Computed values

At the r2SCAN+U level, As1 Cr1 Ni1 O6 [P42nm, No. 102] shows a volume of 9.3 Å³ per atom.
According to r2SCAN, Au2 Hf1 Zn8 [Immm, No. 71] has a volume of 16.0 Å³ per atom.
At the r2SCAN+U level, Co1 F6 Fr2 Na1 [C2/m, No. 12] shows a volume of 17.7 Å³ per atom.
According to r2SCAN+rVV10, K2AlCl4F [P4/mmm] has a volume of 24.0 Å³ per atom.
At the r2SCAN level, Cs1 O4 Tc1 [Pnma, No. 62] shows a volume of 20.3 Å³ per atom.
At the r2SCAN+rVV10 level, Cl6 Hf1 K1 Li1 [P-31c, No. 163] shows a volume of 27.1 Å³ per atom.
At the r2SCAN+rVV10 level, C8H16N4S2 [C2/c, No. 15] shows a volume of 9.0 Å³ per atom.
According to r2SCAN+U+rVV10, Cl6 Cs1 Hg1 Mo1 [P312, No. 149] has a volume of 33.0 Å³ per atom.
At the r2SCAN level, Bi4 Ir1 Pd2 [C2/m, No. 12] shows a volume of 24.1 Å³ per atom.
At the r2SCAN+rVV10 level, Ge1 S1 Se2 Th4 [P2/m, No. 10] shows a volume of 25.9 Å³ per atom.
At the r2SCAN level, Co2 Zn1 Zr1 [P4/mmm, No. 123] shows a volume of 13.8 Å³ per atom.
At the r2SCAN level, Cd3 F12 K4 Na1 [Im-3m, No. 229] shows a volume of 16.4 Å³ per atom.